[r²SCAN+U] MnO (manganous oxide) (Pbca): max. atomic moment = 3.99 μ_B, magnetization = 0.00 T, energy gain of the FM state over the most stable alternative spin configuration = -128 meV per magnetic atom; vs lab value: MnO (Fm-3m): ordered moment = 4.58 μB (for Mn)
[r²SCAN] ordered SrFeAs1.5P0.5 (Pm): max. atomic moment = 2.79 μ_B, magnetization = 0.00 T, magnitude of the spin polarization at the Fermi level = 0.00 %, energy gain of the FM state over the most stable alternative spin configuration = -300 meV per magnetic atom
[r²SCAN+U] Fe2O5As (Pnma): max. atomic moment = 3.82 μ_B, magnetization = 0.00 T, energy gain of the FM state over the most stable alternative spin configuration = -82 meV per magnetic atom
[r²SCAN+U] CaTiP2O6 (P21) (remark: the magnetic order is undecided): max. atomic moment = 0.70 μ_B, magnetization = 0.05 T, energy gain of the FM state over the most stable alternative spin configuration = -1 meV per magnetic atom
[r²SCAN+rVV10] alpha-CuAgPO4: max. atomic moment = 0.69 μ_B, magnetization = 0.00 T, energy gain of the FM state over the most stable alternative spin configuration = -13.6 meV per magnetic atom
[optB88-vdW] ordered Hf0.5Ti0.5Ta2Nb2Se8 (P3m1) (remark: the magnetic order is undecided): max. atomic moment = 0.31 μ_B, magnetization = 0.00 T, magnitude of the spin polarization at the Fermi level = 68 %, energy gain of the FM state over the most stable alternative spin configuration = 0.0 meV per magnetic atom
[r²SCAN] GeNb4Te8 (Imm2): max. atomic moment = 0.06 μ_B, magnetization = 0.01 T, magnitude of the spin polarization at the Fermi level = 47 %, energy gain of the FM state over the most stable alternative spin configuration = 69 meV per magnetic atom
[r²SCAN] CrMgSi (P4/nmm): max. atomic moment = 2.73 μ_B, magnetization = 0.00 T, magnitude of the spin polarization at the Fermi level = 0.00 %, energy gain of the FM state over the most stable alternative spin configuration = -136 meV per magnetic atom
[r²SCAN+U+rVV10] MoCrF7 (C2221): max. atomic moment = 2.38 μ_B, magnetization = 0.00 T, energy gain of the FM state over the most stable alternative spin configuration = -19 meV per magnetic atom
[r²SCAN] Nb6Co9Sb8 (F-43m): max. atomic moment = 2.33 μ_B, magnetization = 0.00 T, energy gain of the FM state over the most stable alternative spin configuration = -121 meV per magnetic atom
[r²SCAN+rVV10] CuCr2As2 (Immm) (remark: the magnetic order is undecided): max. atomic moment = 2.97 μ_B, magnetization = 0.00 T, magnitude of the spin polarization at the Fermi level = 0.00 %, energy gain of the FM state over the most stable alternative spin configuration = -68 meV per magnetic atom
[r²SCAN] SrRuO(O2)2 (P4/mcc): max. atomic moment = 0.78 μ_B, magnetization = 0.00 T, energy gain of the FM state over the most stable alternative spin configuration = -135 meV per magnetic atom
[r²SCAN] Sn2La4O (I4/mmm): max. atomic moment = 0.18 μ_B, magnetization = 0.08 T, magnitude of the spin polarization at the Fermi level = 46 %
[r²SCAN] Nb2La3Ge2 (Cmcm) (remark: the magnetic order is undecided): max. atomic moment = 0.16 μ_B, magnetization = 0.01 T, magnitude of the spin polarization at the Fermi level = 4 %
[r²SCAN+U] WInFeO6 (P312): max. atomic moment = 4.00 μ_B, magnetization = 0.00 T, energy gain of the FM state over the most stable alternative spin configuration = -8 meV per magnetic atom
[r²SCAN] Mg2RuO4 (Imma): max. atomic moment = 1.16 μ_B, magnetization = 0.00 T, energy gain of the FM state over the most stable alternative spin configuration = -15.3 meV per magnetic atom